{"compound": "HfCoSi", "space_group": "Pnma", "method": "r²SCAN", "quadrupole coupling size (Co) [MHz]": 37.8, "highest NQR line (Co) [MHz]": 7.43, "field gradient Vzz (Si) [×10²¹ V/m²]": -1.50, "field gradient's asymmetry (Si)": 0.99}
{"compound": "CsAmTe2", "space_group": "R-3m", "method": "r2SCAN+rVV10", "reflectance (450 nm) [%]": 19, "reflectance (550 nm) [%]": 19, "reflectance (633 nm) [%]": 21, "reflectance (650 nm) [%]": 22}
{"compound": "K2ReI4Cl2", "space_group": "C2/m", "method": "r2SCAN+rVV10", "distance to the next valence band of its spin [eV]": 0.12}
{"compound": "Ba2Ag5Ga3", "space_group": "P-4m2", "method": "r²SCAN", "volume [Å³/atom]": 23.6}
{"compound": "C₁₇H₂₀N₂", "space_group": "P2₁, no. 4", "method": "r2SCAN+rVV10", "distance to the next valence band [eV]": 0.00}
{"compound": "Mn(CO₃)(SO₄)", "space_group": "P2₁/m, no. 11", "method": "r2SCAN+U+rVV10 shifted to the HSE06 gap", "refractive index at long wavelengths": 1.92, "electronic permittivity": 3.68, "refractive index at 589 nm": 2.04, "birefringence at long wavelengths": 0.328, "birefringence at 589 nm": 0.404, "onset of direct absorption at 1 per μm [eV]": 2.49}
{"compound": "ScIn(PO₄)₂", "space_group": "I4̄m2, no. 119", "method": "r²SCAN", "electron density of states mass [m_e]": 0.56, "effective density of conduction states at 300 K [per cm³]": 1e+19, "distance to the next conduction band [eV]": 0.48, "hole mass [m_e]": 2.7, "hole density of states mass [m_e]": 3.8, "effective density of valence states at 300 K [per cm³]": 1.9e+20}
{"compound": "SrPtCuGa₅", "space_group": "Imm2, no. 44", "method": "r²SCAN", "bulk modulus [GPa]": 80}